a-Ta$_{2}$O$_{5}$, reaction Ta-O + CH3OH → Ta-OCH3 + H-O of one molecule with one Ta-O bond, at one 1.9 Å bond picked for a low transition state, with the attacked Ta bonded to 6 O, and the leaving O to 2 Ta at an angle of 130° to the bond, before the molecule comes
functional: r2SCAN+rVV10
remark: a learned potential made the glass
net atomic charge on the attacked Ta (Bader): 2.96 e
Bader charge q(O) of the leaving atom: -1.18 e

amorphous Ta3N5, reaction Ta-N + CH3OH → Ta-OCH3 + H-N of one molecule with one Ta-N bond, at one 1.91 Å bond picked for a low product, with the attacked Ta bonded to 6 N, and the leaving N to 3 Ta at angles of 95° and 112° to the bond, before the molecule comes
functional: r2SCAN+rVV10
remark: a learned potential made the glass
net atomic charge on the attacked Ta (Bader): 2.51 e
Bader charge q(N) of the leaving atom: -1.52 e